formula & space group & case & theory & remark & result \\
\hline
Cs3Ag2Cl3IBr & I-4m2 & - & PBEsol & - & hole effective mass (harmonic mean over directions) 0.694 m_e \\
YAgSe2 & C2/m, monoclinic & ε_biax = -1.5% in the (100) plane & r2SCAN & - & hole effective mass (harmonic mean over directions) 0.386 m_e; E_strain 3.427 meV/atom; ⟨σ∥⟩ (tension positive) -1.379 GPa \\
Ca2ScBiO6 & R-3, rhombohedral & - & r2SCAN & - & hole effective mass (harmonic mean over directions) 1.396 m_e \\
C10H10Br4N2Pt & C2/m & on the lattice of C10H10Cl4N2Pt & HISS & doubtful & hole effective mass (harmonic mean over directions) 1.716 m_e \\
Pb4SnSe2Te3 & R-3m & - & PBEsol & doubtful: the gap is so narrow that the bands may be inverted & hole effective mass (harmonic mean over directions) 0.081 m_e \\
MgZn2Cl6 & C2/m & -0.75% biaxial strain in the (001) plane & rVV10 & doubtful & hole effective mass (harmonic mean over directions) 1.478 m_e \\
C11H24Cl6Al2Te2 & P-1 & - & r2SCAN+rVV10 & - & hole effective mass (harmonic mean over directions) 8.222 m_e \\
PbGeTeO6 & P312, trigonal & - & PBEsol & - & hole effective mass (harmonic mean over directions) 0.649 m_e; GH 50.98 GPa; Hill-averaged Young's modulus 132.6 GPa; elastic stiffness constant C11 242.5 GPa; elastic stiffness constant C12 110.9 GPa \\
orthorhombic antimony trisulfide & - & sheared by +0.75% between the [001] and [010] axes & LDA & - & hole effective mass (harmonic mean over directions) 0.990 m_e \\
C10H6O6 & C2/c & at 3 GPa & r2SCAN+D3(BJ) & doubtful & hole effective mass (harmonic mean over directions) 1.874 m_e \\
MgPb3Se4 & P-43m, cubic & - & WC & - & hole effective mass (harmonic mean over directions) 0.505 m_e \\
Ag2CdSiS2Se2 & C2, monoclinic & ε_biax = -0.8% in the (001) plane & PBEsol & - & hole effective mass (harmonic mean over directions) 0.983 m_e; 50th-percentile optical transition energy 4.619 eV; E_strain 0.640 meV/atom; ⟨σ∥⟩ (tension positive) -0.501 GPa \\
Sr6AsP2At3 & C2/m, monoclinic & under uniaxial strain of +2% in the [100] direction, other dimensions fixed & r2SCAN & doubtful & hole effective mass (harmonic mean over directions) 0.827 m_e \\
Al6Si5 & R-3c & - & r2SCAN & - & hole effective mass (harmonic mean over directions) 0.363 m_e \\
ordered RbO2I0.25Cl0.75 & Imm2, orthorhombic & -2% strain applied along the [010] axis & r2SCAN & - & hole effective mass (harmonic mean over directions) 1.717 m_e; E_strain 0.838 meV/atom; uniaxial normal stress (compression negative) -0.539 GPa \\
LaBiO3 & P-3m1, trigonal & in the YBiO3 lattice & PBEsol & - & hole effective mass (harmonic mean over directions) 2.559 m_e \\
Li2SrSe2 & P-3m1, trigonal & - & PBEsol & - & hole effective mass (harmonic mean over directions) 0.501 m_e; GH 27.24 GPa; Hill-averaged Young's modulus 66.42 GPa; elastic stiffness constant C11 72.45 GPa; elastic stiffness constant C12 19.06 GPa \\
Pb2SnHf3O9 & Cmmm, orthorhombic & - & LDA & doubtful & hole effective mass (harmonic mean over directions) 0.482 m_e \\
SrLa2RuO6 & R-3, rhombohedral & - & PBEsol & doubtful: the gap is so narrow that the bands may be inverted & hole effective mass (harmonic mean over directions) 5.432 m_e \\
CdBi2S4 & R-3m, rhombohedral & -0.75% strain applied along the [1-100] axis & rev-vdW-DF2 & - & hole effective mass (harmonic mean over directions) 0.894 m_e; E_strain 0.332 meV/atom; uniaxial normal stress (compression negative) -0.534 GPa \\
Mg2SiTe4 & I-42m, tetragonal & - & revTPSS & doubtful & hole effective mass (harmonic mean over directions) 0.631 m_e \\
C2F3N & Cmc21, orthorhombic & at 3 gigapascals & r2SCAN & doubtful & hole effective mass (harmonic mean over directions) 7.662 m_e \\
LiZnCdGaSe4 & I-4, tetragonal & ε_biax = +2.25% in the (110) plane & GLLB-SC & - & hole effective mass (harmonic mean over directions) 0.415 m_e \\
lanthanum stannate (La2Sn2O7) & Fd-3m, cubic & under uniaxial strain of -3% in the [001] direction, other dimensions fixed & revTPSS & - & hole effective mass (harmonic mean over directions) 0.970 m_e; E_strain 11.47 meV/atom; uniaxial normal stress (compression negative) -8.401 GPa \\
Ga2S2Te & I41md, tetragonal & +0.5% strain applied along the [100] axis & LAK & - & hole effective mass (harmonic mean over directions) 1.716 m_e \\
Tl2PdF3Br & Amm2, orthorhombic & sheared by +6.75% between the [001] and [100] axes & vdW-DF-cx & doubtful & hole effective mass (harmonic mean over directions) 2.345 m_e \\
corundum-type indium oxide & R-3c, rhombohedral & sheared by +6.75% between the [1-100] and [11-20] axes & BLYP & doubtful & hole effective mass (harmonic mean over directions) 1.500 m_e \\
indium germanate (In2Ge2O7) & Fd-3m, cubic & - & PBEsol & - & hole effective mass (harmonic mean over directions) 1.817 m_e \\
H4MnO2Cl2 & C2/m, monoclinic & -1.5% strain applied along the [001] axis & LDA+U & not the ground state & hole effective mass (harmonic mean over directions) 1.323 m_e; largest local spin magnetic moment μ_spin 4.511 μ_B \\
SnZnTe2 & P63mc, hexagonal & - & r2SCAN+rVV10 & - & hole effective mass (harmonic mean over directions) 0.269 m_e \\
C6Br8O4 & P-1 & at 3 GPa & LDA & doubtful & hole effective mass (harmonic mean over directions) 1.398 m_e \\
Li2TlGaSe4 & Ama2, orthorhombic & - & r2SCAN & - & hole effective mass (harmonic mean over directions) 0.607 m_e \\